Formula	Space group	Case	Method	Total spin moment per cell [μB]	Highest spin magnetic moment among all atomic sites [μB]
Rb4AuBr3	Cmmm	neutral Br interstitial, 32-atom cell	PBEsol	1	0.169